Relaxed structures from a DFT study of the Se vacancy at the perfect screw dislocation in ZnSe (F-43m)

They can include metastable forms and reference structures, such as a clean host or a free molecule. Learned potentials proposed many of the starting structures, and made any amorphous part.

The defect in the dipole's cell (Se287Zn288, charge -1, net moment 1 μB), relaxed in r2SCAN:
575
Lattice="21.2817 -19.6264 2.0022 20.5827 19.6264 -2.0039 0 0 16.0278" pbc="T T T"
Se 13.771 9.368 -0.851
Zn 30.039 10.238 -0.884
Se 16.072 12.639 -0.773
Zn 13.801 6.909 -0.697
Zn 16.089 10.186 -0.691
Zn 27.726 6.993 -0.567
Se 27.714 9.449 -0.646
Zn 18.387 13.454 -0.608
Zn 25.367 13.516 -0.603
Se 18.46 6.091 -0.494
Se 20.751 9.385 -0.548
Zn 23.062 10.225 -0.538
Se 23.054 12.682 -0.55
Se 18.37 15.904 -0.546
Se 25.417 6.159 -0.411
Zn 20.768 6.931 -0.423
Zn 20.671 16.743 -0.445
Zn 18.502 3.636 -0.283
Se 23.169 2.86 -0.157
Se 30.126 2.943 -0.203
Zn 25.467 3.708 -0.166
Se 20.6 19.192 -0.224
Se 20.997 -0.435 0.117
Zn 16.364 0.346 0.088
Se 14.096 -0.51 0.183
Zn 23.294 0.415 0.156
Zn 35.935 3.525 0.173
Zn 21.042 -2.886 0.348
Se 27.968 -0.365 0.322
Se 33.718 2.629 0.324
Se 5.667 2.916 0.271
Se 18.742 -3.735 0.385
Se 25.699 -3.652 0.444
Zn 30.268 0.53 0.386
Zn 14.109 -2.935 0.55
Zn 28.018 -2.818 0.56
Zn 7.935 3.795 0.561
Se 7.957 6.223 0.702
Se 30.375 -6.935 0.786
Se 32.682 -3.666 0.815
Zn 11.795 -6.174 0.923
Se 11.799 -3.732 0.944
Se 10.281 9.398 0.942
Zn 32.694 -6.114 0.956
Zn 10.302 6.943 1.055
Zn 31.16 6.995 1.073
Se 31.199 9.444 1.109
Zn 12.603 10.205 1.121
Se 9.454 -6.928 1.192
Zn 35.013 -2.924 1.218
Zn 14.911 13.431 1.227
Se 34.999 -0.503 1.32
Se 12.691 2.73 1.326
Se 14.965 6.064 1.347
Se 17.26 9.358 1.338
Zn 7.098 -2.852 1.421
Zn 19.574 10.188 1.441
Zn 26.549 10.26 1.368
Se 19.564 12.643 1.403
Se 26.548 12.719 1.382
Se 4.77 -3.649 1.516
Se 28.866 6.2 1.462
Zn 17.278 6.9 1.48
Se 24.236 9.425 1.467
Zn 21.874 13.48 1.456
Se 21.853 15.936 1.547
Zn 14.994 3.593 1.55
Se 21.945 6.126 1.599
Zn 24.251 6.969 1.582
Zn 37.261 0.342 1.693
Zn 28.892 3.756 1.719
Se 6.902 -0.373 1.781
Zn 2.295 0.428 1.839
Se 19.694 2.826 1.759
Zn 21.993 3.674 1.817
Se 26.615 2.885 1.872
Se 19.998 -16.8 2.115
Se 17.538 -0.472 2.116
Zn 12.803 0.291 2.094
Zn 19.824 0.382 2.093
Se 37.179 2.771 2.145
Zn 22.288 -15.948 2.179
Se 24.47 -0.398 2.197
Zn 9.01 0.63 2.221
Zn 26.776 0.446 2.272
Zn 4.48 3.738 2.282
Se 22.267 -13.5 2.413
Se 22.213 -3.693 2.371
Zn 17.572 -2.921 2.379
Zn 24.519 -2.849 2.42
Zn 17.587 -12.76 2.494
Zn 24.565 -12.648 2.483
Zn 19.912 -9.451 2.527
Se 19.919 -6.994 2.513
Zn 22.224 -6.146 2.501
Se 15.277 -3.765 2.545
Se 31.499 -0.335 2.513
Se 15.296 -13.618 2.623
Se 17.608 -10.296 2.601
Se 24.571 -10.197 2.552
Se 26.885 -6.909 2.611
Zn 15.279 -6.212 2.641
Se 29.197 -3.64 2.6
Se 9.149 3.006 2.591
Zn 26.881 -9.358 2.678
Zn 12.965 -9.461 2.828
Zn 29.208 -6.094 2.756
Zn 31.516 -2.785 2.76
Se 12.961 -7.007 2.897
Se 33.864 -6.97 2.996
Zn 10.651 -2.851 2.976
Se 11.473 6.093 3.109
Se 32.364 6.222 3.056
Zn 30.031 10.261 3.143
Zn 8.29 -6.091 3.23
Se 36.185 -3.756 3.238
Se 10.782 -0.448 3.236
Zn 33.795 0.426 3.239
Zn 11.53 3.633 3.227
Se 13.769 9.362 3.16
Zn 13.799 6.904 3.312
Zn 16.092 10.167 3.324
Se 16.08 12.617 3.255
Se 8.302 -3.625 3.37
Zn 32.163 3.882 3.401
Se 27.711 9.46 3.37
Zn 18.392 13.443 3.402
Zn 25.368 13.513 3.403
Zn 3.577 -2.854 3.545
Zn 38.484 -2.919 3.467
Se 18.462 6.094 3.513
Zn 27.706 7.01 3.47
Se 20.752 9.386 3.457
Zn 23.064 10.223 3.47
Se 23.054 12.681 3.454
Se 18.378 15.892 3.47
Se 16.208 2.786 3.614
Se 25.411 6.161 3.603
Zn 20.773 6.93 3.586
Zn 20.675 16.738 3.566
Se 38.445 -0.48 3.682
Zn 18.508 3.638 3.728
Se 3.465 -0.399 3.816
Zn 40.719 0.38 3.808
Zn 5.722 0.496 3.831
Se 30.004 2.893 3.795
Se 20.607 19.186 3.793
Se 23.163 2.859 3.855
Zn 25.457 3.711 3.85
Se 20.996 -0.434 4.126
Zn 16.366 0.347 4.096
Se 23.483 -16.757 4.165
Zn 18.866 -16 4.177
Se 14.097 -0.508 4.191
Zn 23.292 0.414 4.167
Zn 35.975 3.548 4.189
Se 27.963 -0.37 4.329
Se 5.659 2.918 4.278
Zn 21.093 -12.696 4.434
Se 18.742 -3.733 4.393
Zn 21.041 -2.885 4.357
Zn 30.285 0.453 4.43
Se 33.786 2.568 4.388
Se 18.799 -13.549 4.464
Se 25.75 -13.447 4.487
Se 21.094 -10.242 4.525
Se 23.4 -6.944 4.516
Zn 18.751 -6.186 4.516
Se 25.697 -3.652 4.451
Zn 16.445 -9.48 4.621
Zn 23.398 -9.396 4.551
Se 16.446 -7.025 4.635
Zn 25.71 -6.103 4.593
Zn 14.11 -2.932 4.558
Zn 28.015 -2.825 4.566
Zn 7.929 3.796 4.567
Zn 14.172 -12.758 4.678
Zn 28.052 -12.607 4.686
Se 28.058 -10.164 4.701
Se 7.955 6.224 4.71
Se 14.129 -10.296 4.802
Se 30.375 -6.935 4.792
Se 32.684 -3.668 4.819
Zn 30.39 -9.388 4.912
Zn 11.799 -6.17 4.933
Zn 32.694 -6.117 4.961
Se 11.8 -3.729 4.953
Se 10.28 9.401 4.95
Zn 10.301 6.945 5.062
Zn 31.165 7.006 5.117
Se 31.204 9.444 5.123
Zn 12.602 10.209 5.129
Se 9.454 -6.913 5.207
Zn 35.018 -2.941 5.232
Zn 14.91 13.435 5.242
Se 35.007 -0.522 5.317
Se 12.69 2.729 5.334
Zn 7.099 -2.856 5.428
Se 14.965 6.062 5.355
Se 17.261 9.353 5.353
Zn 19.575 10.185 5.449
Zn 26.548 10.261 5.39
Se 19.566 12.639 5.414
Se 26.546 12.719 5.393
Se 4.769 -3.65 5.521
Se 28.874 6.199 5.479
Zn 17.279 6.896 5.489
Se 24.236 9.424 5.478
Zn 21.875 13.477 5.463
Zn 14.993 3.592 5.557
Se 21.949 6.126 5.612
Zn 24.255 6.968 5.605
Se 21.857 15.932 5.557
Zn 37.262 0.331 5.705
Se 6.901 -0.375 5.787
Se 19.703 2.829 5.772
Zn 22.007 3.674 5.84
Zn 28.869 3.764 5.776
Zn 2.298 0.428 5.85
Se 26.606 2.881 5.892
Se 17.54 -0.471 6.124
Zn 12.802 0.29 6.101
Zn 19.826 0.385 6.103
Se 20.049 -16.808 6.158
Zn 22.326 -15.943 6.2
Se 24.471 -0.398 6.206
Zn 9.009 0.631 6.228
Se 37.186 2.762 6.168
Zn 26.78 0.439 6.287
Zn 4.483 3.74 6.298
Se 22.279 -13.496 6.425
Se 22.215 -3.691 6.379
Zn 17.573 -2.92 6.388
Zn 24.521 -2.848 6.43
Zn 17.613 -12.758 6.499
Zn 24.574 -12.642 6.493
Zn 19.917 -9.447 6.535
Se 19.921 -6.991 6.521
Zn 22.226 -6.144 6.509
Se 31.508 -0.338 6.537
Se 15.313 -13.616 6.635
Se 17.612 -10.296 6.609
Se 24.576 -10.193 6.561
Se 26.887 -6.906 6.618
Se 15.277 -3.764 6.553
Se 29.197 -3.639 6.606
Se 9.149 3.007 6.596
Zn 26.886 -9.355 6.686
Zn 15.28 -6.21 6.651
Zn 12.972 -9.463 6.844
Zn 29.21 -6.092 6.762
Zn 31.517 -2.789 6.765
Se 12.962 -7.01 6.906
Se 33.863 -6.964 7.005
Zn 10.65 -2.851 6.985
Se 11.473 6.095 7.115
Se 32.381 6.208 7.081
Zn 8.29 -6.091 7.249
Se 10.78 -0.448 7.243
Zn 11.53 3.635 7.233
Se 13.77 9.365 7.167
Zn 30.04 10.235 7.176
Se 36.183 -3.752 7.261
Zn 33.837 0.385 7.258
Zn 13.799 6.906 7.319
Zn 16.091 10.173 7.334
Se 16.078 12.624 7.27
Se 8.301 -3.626 7.38
Se 27.715 9.447 7.385
Zn 18.392 13.443 7.412
Zn 25.366 13.516 7.412
Zn 38.485 -2.927 7.478
Se 18.46 6.091 7.521
Zn 27.732 6.995 7.515
Se 20.75 9.385 7.465
Zn 23.06 10.225 7.477
Se 23.053 12.682 7.462
Se 18.378 15.89 7.482
Zn 3.579 -2.856 7.552
Se 16.205 2.784 7.62
Zn 32.159 3.894 7.553
Se 25.427 6.157 7.621
Zn 20.769 6.931 7.593
Zn 20.676 16.735 7.574
Se 38.45 -0.489 7.689
Zn 18.504 3.636 7.733
Se 3.467 -0.401 7.826
Zn 40.718 0.38 7.82
Zn 5.723 0.496 7.838
Se 30.008 2.891 7.821
Se 20.605 19.182 7.803
Se 23.195 2.865 7.877
Zn 25.503 3.708 7.904
Se 21.001 -0.431 8.134
Zn 16.364 0.346 8.104
Se 23.488 -16.759 8.194
Zn 18.872 -16.004 8.197
Se 14.096 -0.51 8.198
Zn 23.298 0.419 8.178
Zn 35.993 3.542 8.222
Se 27.973 -0.366 8.338
Se 5.666 2.918 8.288
Zn 21.095 -12.697 8.443
Se 18.743 -3.733 8.401
Zn 21.043 -2.882 8.365
Se 33.808 2.529 8.43
Se 18.801 -13.552 8.477
Se 25.752 -13.444 8.499
Se 21.096 -10.243 8.533
Se 23.403 -6.942 8.524
Zn 18.751 -6.186 8.525
Se 25.704 -3.649 8.459
Zn 30.3 0.455 8.467
Zn 16.446 -9.484 8.632
Zn 23.4 -9.394 8.559
Se 16.446 -7.029 8.643
Zn 25.714 -6.099 8.602
Zn 14.108 -2.935 8.566
Zn 28.023 -2.818 8.577
Zn 7.934 3.798 8.575
Zn 14.184 -12.772 8.711
Zn 28.054 -12.603 8.696
Se 28.06 -10.16 8.71
Se 7.958 6.226 8.718
Se 14.132 -10.305 8.813
Se 30.377 -6.927 8.8
Se 32.683 -3.652 8.827
Zn 30.392 -9.381 8.92
Zn 11.796 -6.176 8.943
Zn 32.694 -6.102 8.969
Se 11.799 -3.734 8.96
Se 10.282 9.405 8.957
Zn 10.303 6.949 9.069
Se 31.215 9.397 9.145
Zn 12.604 10.216 9.135
Se 9.456 -6.931 9.219
Zn 31.238 6.939 9.229
Zn 35.013 -2.918 9.25
Se 12.69 2.729 9.34
Zn 14.906 13.456 9.254
Zn 7.098 -2.851 9.435
Se 34.991 -0.499 9.359
Se 14.964 6.063 9.361
Se 17.262 9.354 9.36
Zn 26.544 10.262 9.395
Se 19.568 12.639 9.423
Se 26.544 12.72 9.398
Se 4.77 -3.649 9.529
Se 28.909 6.174 9.508
Zn 17.278 6.897 9.496
Se 24.232 9.426 9.482
Zn 19.575 10.185 9.457
Zn 21.876 13.477 9.471
Zn 14.992 3.593 9.563
Se 21.944 6.127 9.615
Zn 24.251 6.971 9.607
Se 21.858 15.932 9.565
Zn 37.254 0.328 9.695
Se 6.902 -0.372 9.794
Se 19.697 2.826 9.774
Zn 21.996 3.674 9.838
Zn 2.296 0.425 9.859
Se 26.701 2.896 9.935
Zn 29.025 3.734 9.905
Se 17.539 -0.473 10.131
Zn 12.803 0.291 10.108
Zn 19.825 0.382 10.108
Se 20.02 -16.812 10.195
Zn 22.302 -15.947 10.22
Se 24.482 -0.391 10.213
Zn 9.011 0.632 10.233
Se 37.102 2.731 10.236
Zn 26.791 0.451 10.299
Zn 4.484 3.74 10.303
Se 22.272 -13.498 10.438
Se 22.218 -3.69 10.386
Zn 17.571 -2.923 10.396
Zn 24.525 -2.843 10.436
Zn 17.594 -12.768 10.511
Zn 24.569 -12.642 10.503
Zn 19.912 -9.452 10.543
Se 19.92 -6.994 10.529
Zn 22.225 -6.144 10.516
Se 31.575 -0.245 10.538
Se 17.61 -10.303 10.617
Se 24.578 -10.191 10.569
Se 26.899 -6.894 10.626
Se 15.276 -3.769 10.561
Se 29.23 -3.605 10.611
Se 9.151 3.009 10.604
Se 15.303 -13.627 10.668
Zn 26.888 -9.346 10.694
Zn 15.278 -6.217 10.66
Zn 29.224 -6.064 10.769
Zn 31.556 -2.712 10.771
Zn 12.966 -9.473 10.859
Se 12.961 -7.018 10.913
Se 33.864 -6.956 11.01
Zn 10.65 -2.85 10.991
Zn 33.867 0.933 11.123
Se 32.412 5.92 11.103
Se 11.474 6.097 11.122
Zn 8.286 -6.086 11.249
Se 10.78 -0.448 11.25
Zn 11.531 3.636 11.24
Se 13.771 9.368 11.172
Zn 30.033 10.253 11.159
Se 36.177 -3.728 11.274
Zn 13.8 6.909 11.325
Zn 16.091 10.177 11.34
Se 16.081 12.628 11.27
Se 8.3 -3.622 11.385
Se 27.712 9.449 11.382
Zn 18.394 13.448 11.419
Zn 25.367 13.516 11.418
Zn 38.485 -2.917 11.486
Se 18.459 6.091 11.527
Zn 27.726 6.992 11.505
Se 20.75 9.385 11.473
Zn 23.06 10.225 11.484
Se 23.054 12.682 11.47
Se 18.378 15.895 11.489
Zn 3.58 -2.856 11.559
Se 16.204 2.784 11.626
Se 25.416 6.159 11.618
Zn 20.767 6.931 11.598
Zn 20.677 16.735 11.582
Se 38.43 -0.484 11.703
Zn 18.503 3.636 11.738
Se 3.47 -0.402 11.833
Zn 40.703 0.367 11.827
Zn 5.725 0.497 11.844
Se 20.605 19.182 11.806
Se 23.175 2.861 11.869
Se 30.29 2.909 11.91
Zn 25.473 3.708 11.876
Se 20.998 -0.436 12.139
Zn 16.364 0.346 12.11
Se 23.49 -16.761 12.199
Zn 18.797 -16.021 12.236
Se 14.096 -0.51 12.204
Zn 23.295 0.415 12.181
Zn 35.439 3.303 12.17
Zn 32.822 3.409 12.229
Se 27.979 -0.369 12.344
Se 5.667 2.918 12.294
Se 18.741 -3.739 12.408
Zn 21.04 -2.887 12.372
Zn 30.285 0.482 12.448
Se 18.775 -13.568 12.491
Se 25.753 -13.444 12.506
Zn 21.072 -12.71 12.453
Se 21.086 -10.253 12.541
Se 23.4 -6.947 12.53
Zn 18.746 -6.193 12.532
Se 25.705 -3.65 12.464
Zn 16.434 -9.5 12.642
Zn 23.391 -9.401 12.565
Zn 25.711 -6.102 12.606
Zn 14.108 -2.935 12.572
Zn 28.026 -2.822 12.577
Zn 7.935 3.798 12.581
Zn 28.055 -12.601 12.702
Se 28.063 -10.157 12.717
Se 16.442 -7.041 12.65
Se 7.959 6.227 12.723
Zn 14.075 -12.79 12.755
Se 14.122 -10.322 12.823
Se 30.384 -6.917 12.805
Se 32.683 -3.627 12.828
Zn 30.395 -9.373 12.925
Zn 11.795 -6.174 12.947
Zn 32.702 -6.084 12.971
Se 11.799 -3.732 12.965
Zn 31.243 6.94 13.041
Se 10.284 9.407 12.962
Zn 10.304 6.951 13.075
Se 31.205 9.406 13.11
Zn 12.606 10.22 13.139
Se 9.452 -6.919 13.217
Zn 34.975 -2.77 13.195
Se 34.925 -0.31 13.248
Zn 14.898 13.491 13.23
Se 12.691 2.729 13.346
Zn 7.098 -2.852 13.442
Se 14.965 6.063 13.367
Se 17.263 9.354 13.364
Zn 26.546 10.262 13.393
Se 19.568 12.641 13.429
Se 26.545 12.721 13.404
Se 4.771 -3.648 13.536
Se 28.909 6.166 13.477
Zn 17.278 6.897 13.502
Se 24.233 9.426 13.488
Zn 19.575 10.187 13.464
Zn 21.877 13.477 13.479
Zn 14.992 3.593 13.57
Se 21.941 6.126 13.62
Zn 24.247 6.97 13.607
Se 21.858 15.932 13.573
Zn 37.225 0.369 13.707
Se 6.903 -0.373 13.801
Se 19.694 2.826 13.78
Zn 21.993 3.674 13.839
Zn 28.949 3.708 13.801
Zn 2.296 0.423 13.863
Se 26.644 2.883 13.895
Se 17.538 -0.473 14.137
Zn 12.803 0.29 14.115
Zn 19.824 0.382 14.114
Se 37.029 2.791 14.086
Se 20.023 -16.821 14.186
Zn 22.302 -15.95 14.22
Se 24.474 -0.4 14.217
Zn 9.012 0.632 14.24
Zn 26.782 0.446 14.297
Zn 4.485 3.737 14.308
Se 22.268 -13.503 14.441
Se 22.214 -3.698 14.391
Zn 17.571 -2.922 14.401
Zn 24.521 -2.85 14.441
Zn 17.522 -12.82 14.514
Zn 24.565 -12.647 14.507
Zn 19.891 -9.472 14.548
Se 19.913 -7.009 14.534
Zn 22.218 -6.153 14.521
Se 17.589 -10.338 14.623
Se 24.572 -10.197 14.574
Se 26.886 -6.908 14.632
Se 15.276 -3.768 14.566
Se 29.197 -3.64 14.623
Se 31.511 -0.34 14.551
Se 9.152 3.008 14.61
Se 15.235 -13.722 14.661
Zn 26.882 -9.357 14.7
Zn 15.276 -6.215 14.663
Zn 29.21 -6.093 14.777
Zn 31.512 -2.782 14.789
Zn 32.351 3.801 14.82
Zn 12.956 -9.468 14.852
Se 12.959 -7.012 14.917
Se 33.864 -6.95 15.011
Zn 10.65 -2.85 14.997
Se 11.475 6.096 15.128
Se 32.362 6.228 15.08
Se 36.156 -3.683 15.217
Zn 11.532 3.636 15.247
Zn 8.288 -6.087 15.255
Se 10.781 -0.448 15.257
Zn 33.825 0.461 15.292
Se 8.301 -3.622 15.392
Zn 38.47 -2.9 15.48
Zn 3.58 -2.856 15.567
Se 16.204 2.784 15.633
Se 38.425 -0.459 15.687
Se 3.469 -0.402 15.839
Zn 40.705 0.387 15.821
Zn 5.725 0.495 15.851
Se 23.491 -16.763 16.199
Zn 18.753 -16.004 16.166
Se 18.768 -13.558 16.484
Se 25.751 -13.448 16.51
Zn 21.069 -12.709 16.451
Se 21.083 -10.253 16.545
Se 23.397 -6.948 16.536
Zn 18.75 -6.188 16.535
Zn 16.441 -9.484 16.639
Zn 23.389 -9.402 16.57
Zn 25.708 -6.104 16.613
Zn 14.139 -12.76 16.688
Zn 28.053 -12.607 16.708
Se 28.059 -10.164 16.723
Se 16.447 -7.028 16.654
Se 14.13 -10.292 16.822
Zn 30.391 -9.387 16.933
